amorphous InGaZnO<sub>4</sub> generated with a cooling rate of 3 K/ps, Zn atom (bonded to 4 O at 1.97 to 2.03 Å), quenched sample no. 5, free of defects
functional: r2SCAN
remark: such values missed their lab check; a learned potential made the glass
⁶⁷Zn NQCC (C_Q): 27.9 MHz
electric field gradient asymmetry parameter: 0.34